DFT results

[PET-OMat-S (machine-learned potential)] U₂OsC₂ (I4/mmm), +1.2% (001) biaxial strain: energy difference ΔE with respect to the unstrained lattice = 4.613 meV atom⁻¹, direction-averaged in-plane stress σ_ip (positive for tension) = 4.091 GPa
[r²SCAN] MgZnMo2O8 (P2), +2.25% shear strain between [010] and [001]: energy difference ΔE with respect to the unstrained lattice = 0.858 meV atom⁻¹, stress in shear = 1.149 GPa
[r²SCAN] rhombohedral Bi (R-3m), +1.5% uniaxial strain along [11-20]: energy difference ΔE with respect to the unstrained lattice = 1.094 meV atom⁻¹, applied uniaxial stress (σ > 0 for tension) = 0.669 GPa
[PET-OMAD-S (machine-learned potential)] ScSbSe₃, ultrathin sheet, biaxially strained in plane by -0.8%: energy difference ΔE with respect to the unstrained lattice = 0.926 meV atom⁻¹, average in-plane stress σ_2D (+ tensile, − compressive) = -0.708 N/m
[r²SCAN] LaAgSeSO8 (P3m1), +1.2% biaxial strain in the (0001) plane: energy difference ΔE with respect to the unstrained lattice = 1.032 meV atom⁻¹, direction-averaged in-plane stress σ_ip (positive for tension) = 1.063 GPa
[SevenNet-l3i5 (machine-learned potential)] TaCo₂ (Fd3̄m), ε_[111] = -3%, uniaxial: energy difference ΔE with respect to the unstrained lattice = 9.988 meV atom⁻¹, applied uniaxial stress (σ > 0 for tension) = -8.484 GPa
[r2SCAN+rVV10] W₂CrSe₄Te₂ (P3m1), (0001)-plane biaxial strain: +1.5%, cell clamped out of plane: energy difference ΔE with respect to the unstrained lattice = 6.208 meV atom⁻¹, direction-averaged in-plane stress σ_ip (positive for tension) = 2.927 GPa
[r²SCAN] FeGe2 (I4/mcm), +3% shear strain between [110] and [001] (remark: doubtful): energy difference ΔE with respect to the unstrained lattice = 2.134 meV atom⁻¹, stress in shear = 1.526 GPa